Computed values

formula  case  theory  remark  log10 of the rate constant of the reaction from the adsorbed state in s⁻¹ (250 °C)
amorphous HfO2 with 6.7 OH per nm²  reaction [C4H9S]* + InMe3 → Me* + [C4H9S]InMe2 (InMe3 = trimethylindium) at a full inhibitor layer of butanethiol (bound by BuSH + OH* → C4H9S* + H2O; 3.3 per nm²), 1.19 nm² cell, gas at 10 Pa  transition-state theory on optB88-vdW//r²SCAN+rVV10  not checked against measurements; from a constrained structure, not a true saddle; one patch of a glass that a learned potential made; the products lie above the transition state; with estimated vibrations  4.4
clean (100) surface of TiN  reaction [C5H4N]* + Mo(CO)6 → [C5H4N]Mo(CO)5* + CO at a full inhibitor layer of pyridine (bound by pyridine → C5H4N* + ½ H2; 4.5 per nm²), less one molecule per cell,, 1.78 nm² cell, gas at 10 Pa  transition-state theory on optB88-vdW//r²SCAN+rVV10  not checked against measurements; from a constrained structure, not a true saddle; its electronic state is in doubt; with estimated vibrations  -29.2
bare Ru(0001)  reaction [C5H14NSi]* + NiCp2 → C5H5* + [C5H14NSi]Ni(C5H5)* (NiCp2 = bis(cyclopentadienyl)nickel) at a full inhibitor layer of (dimethylamino)trimethylsilane (bound by SiMe3(NMe2) → SiC5H14N* + ½ H2; 1.9 per nm²), 1.57 nm² cell, gas at 10 Pa  transition-state theory on rev-vdW-DF2//r²SCAN+rVV10  not checked against measurements; from a constrained structure, not a true saddle; with estimated vibrations  -20.6
clean (111) facet of Cu  reaction Ru(dmpd)2 → C14H21Ru* + H* (by C-H scission; Ru(dmpd)2 = bis(2,4-dimethylpentadienyl)ruthenium) at a full inhibitor layer of butanethiol (bound by BuSH → C4H9S* + ½ H2; 6.1 per nm²), 1.48 nm² cell, gas at 10 Pa  transition-state theory on rev-vdW-DF2//r²SCAN+rVV10  not checked against measurements; a surface atom is drawn up, over an unknown barrier; from a constrained structure, not a true saddle; with estimated vibrations  -32.1
clean (110) facet of W  reaction Mo(NMe2)4 → Mo(NMe2)3* + NMe2* (Mo(NMe2)4 = tetrakis(dimethylamido)molybdenum) at a full inhibitor layer of aniline (bound by aniline → C6H6N* + ½ H2; 2.7 per nm²), less one molecule per cell,, 1.48 nm² cell, gas at 10 Pa  transition-state theory on optB88-vdW//r²SCAN+rVV10  not checked against measurements; a higher saddle may lie on the way; its electronic state is in doubt; with estimated vibrations  -6.4
amorphous Al₂O₃ carrying chemisorbed O-Ru(EtCp)* (from Ru(EtCp)(NC4H4) + O-H*, pyrrole eliminated), 7.2 OH per nm²  reaction Ru(EtCp)* + H2 → RuH* + EtCpH, 1.11 nm² cell, gas at 10 Pa  transition-state theory on optB88-vdW//r²SCAN+rVV10  not checked against measurements; from a constrained structure, not a true saddle; one patch of a glass that a learned potential made; the precursor's own reaction is doubtful; the reference surface relaxed to a lower form; the slab has a lower form; with estimated vibrations  4.8
amorphous SiO₂ after drying, with exposed, strained Si and a free OH coverage of 1.4 per nm²  reaction [C6H5N]H* + Hf(NMe2)4 → [C6H5N]Hf(NMe2)3* + HNMe2 (Hf(NMe2)4 = tetrakis(dimethylamido)hafnium) at a full inhibitor layer of aniline (bound by aniline → C6H6N* + H*; 1.4 per nm²), 1.45 nm² cell, gas at 10 Pa  transition-state theory on rev-vdW-DF2//r²SCAN+rVV10  not checked against measurements; a higher saddle may lie on the way; an unconfirmed saddle; one patch of a glass that a learned potential made; the slab has a lower form; with estimated vibrations  -1.1
clean (110) facet of Mo  reaction Mo(CO)6 → Mo(CO)5* + CO* at a full inhibitor layer of diethyl sulfide (bound by Et2S → C2H5S* + C2H5*; 2.6 per nm²), 1.54 nm² cell, gas at 10 Pa  transition-state theory on rev-vdW-DF2//r²SCAN+rVV10  not checked against measurements; from a constrained structure, not a true saddle; other bonds change too; the inhibitors move aside, over an unknown barrier; the top may be a constrained point on the way into the layer; with estimated vibrations  -4.3